Computed values

monoclinic Hg3Rb2Br8 (C2/m, no. 12) by HSE06 => calculated direct gap E_g^dir 3.67 eV, calculated fundamental gap including spin–orbit effects 3.45 eV, calculated direct band gap with SOC 3.53 eV
monoclinic Bi2O2F6 (P21/c, no. 14) by r2SCAN => calculated direct gap E_g^dir 2.89 eV, calculated fundamental gap including spin–orbit effects 2.83 eV
orthorhombic SrNaBr2Cl (Cmcm, no. 63) by HSE06 => calculated direct gap E_g^dir 5.67 eV, calculated fundamental gap including spin–orbit effects 5.60 eV
RbMoCl6 (Cm) by HSE06 => calculated direct gap E_g^dir 1.52 eV
monoclinic Ba4AsTe2Cl (P2/m, no. 10) by HSE06 => calculated direct gap E_g^dir 1.24 eV, calculated fundamental gap including spin–orbit effects 1.09 eV, calculated direct band gap with SOC 1.09 eV
triclinic C8H12Cl6CuN4S2 (P-1, no. 2) by r2SCAN+rVV10 => calculated direct gap E_g^dir 1.11 eV
Mg3P2 (R-3c) by HSE06 => calculated direct gap E_g^dir 1.90 eV, calculated fundamental gap including spin–orbit effects 1.90 eV; vs experiment: Mg3P2 (Ia-3): band gap = 1.6 eV (approximate value)
orthorhombic WCa2BaN4 (Pmn21, no. 31) by HSE06 => calculated direct gap E_g^dir 3.60 eV, calculated fundamental gap including spin–orbit effects 3.56 eV, calculated direct band gap with SOC 3.59 eV
monoclinic NpNi2Tl2S4 (C2/m, no. 12) by HSE06 => calculated direct gap E_g^dir 1.76 eV
orthorhombic PuCa2O4 (Pbam, no. 55) by HSE06 => calculated direct gap E_g^dir 3.56 eV
monoclinic Sc2Sr2O5 (C2/m, no. 12) by GW (G₀W₀@r2SCAN) => calculated direct gap E_g^dir 5.86 eV, quasiparticle weight at the valence band maximum 0.76, spectral weight of the quasiparticle peak at the CBM 0.84, calculated fundamental gap including spin–orbit effects 5.80 eV, calculated direct band gap with SOC 5.86 eV
rhombohedral NpCa3O6 (R-3, no. 148) by HSE06 => calculated direct gap E_g^dir 4.40 eV
orthorhombic Bi2ZnCaBa (Cmc21, no. 36) by HSE06 => calculated direct gap E_g^dir 0.49 eV, calculated fundamental gap including spin–orbit effects 0.00 eV
triclinic H2Te2S4 (P1, no. 1) by HSE06 => calculated direct gap E_g^dir 2.16 eV, calculated fundamental gap including spin–orbit effects 1.95 eV, calculated direct band gap with SOC 2.06 eV
sulvanite-type VCu3Se4 by r2SCAN => calculated direct gap E_g^dir 1.34 eV
cubic CuBiF6 (Fm-3m, no. 225) by HSE06 => calculated direct gap E_g^dir 1.71 eV, calculated fundamental gap including spin–orbit effects 1.63 eV
layered perovskite Ti2Pr2O7 by HSE06 (remark: 4f levels left out) => calculated direct gap E_g^dir 4.52 eV
skutterudite Co2Ge3S3 by HSE06 => calculated direct gap E_g^dir 1.40 eV, calculated fundamental gap including spin–orbit effects 1.19 eV
trigonal Zn2MgAs2 (P-3m1, no. 164) by HSE06 => calculated direct gap E_g^dir 1.56 eV, calculated fundamental gap including spin–orbit effects 0.60 eV
tetragonal AlCd2AgTe4 (I-42m, no. 121) by HSE06 => calculated direct gap E_g^dir 1.83 eV, calculated fundamental gap including spin–orbit effects 1.58 eV, calculated direct band gap with SOC 1.58 eV
triclinic C15H12N2O4 (P-1, no. 2) by HSE06 => calculated direct gap E_g^dir 2.79 eV, calculated fundamental gap including spin–orbit effects 2.79 eV
tetragonal Pa2MgCeO8 (I-4m2, no. 119) by r2SCAN => calculated direct gap E_g^dir 2.31 eV, calculated fundamental gap including spin–orbit effects 2.23 eV
Tutton salt Tl2Zn(SeO4)2·6H2O by HSE06 => calculated direct gap E_g^dir 5.43 eV, calculated fundamental gap including spin–orbit effects 5.27 eV, calculated direct band gap with SOC 5.27 eV
MgCrF6 (R-3) by HSE06 => calculated direct gap E_g^dir 3.29 eV
orthorhombic CuTmCaSe3 (Cmcm, no. 63) by HSE06 (remark: 4f levels left out) => calculated direct gap E_g^dir 2.15 eV
orthorhombic TaCr2BiO8 (Cmmm, no. 65) by HSE06 => calculated direct gap E_g^dir 1.32 eV, calculated fundamental gap including spin–orbit effects 1.36 eV
Tl2InGaSe4 (I-4) by HSE06 => calculated direct gap E_g^dir 2.58 eV, calculated fundamental gap including spin–orbit effects 2.04 eV, calculated direct band gap with SOC 2.24 eV
Y2BiIrO8 (Cmmm) by r2SCAN => calculated direct gap E_g^dir 1.11 eV, calculated fundamental gap including spin–orbit effects 0.98 eV
triclinic RuCa4N4 (P-1, no. 2) by HSE06 => calculated direct gap E_g^dir 1.17 eV, calculated fundamental gap including spin–orbit effects 0.87 eV, calculated direct band gap with SOC 1.17 eV
tetragonal PuLi2F8 (I4/mmm, no. 139) by r2SCAN+U => calculated direct gap E_g^dir 1.06 eV, calculated fundamental gap including spin–orbit effects 1.03 eV
hexagonal AuLi10N3 (P-6m2, no. 187) by r2SCAN => calculated direct gap E_g^dir 0.72 eV, calculated fundamental gap including spin–orbit effects 0.38 eV
K2Cu3RhF12 (C2) by r2SCAN => calculated direct gap E_g^dir 0.17 eV